Calculated properties

boron nitride [P6<sub>3</sub>/mmc, hexagonal], layered hexagonal form, [0001] tension, lateral stresses zero
functional: r²SCAN+rVV10
gap between the layers (at 12.5% tensile strain): 3.671 Å
gap between the layers (at 15% tensile strain): 3.752 Å
gap between the layers (at 17.5% tensile strain): 3.834 Å
gap between the layers (at 20% tensile strain): 3.916 Å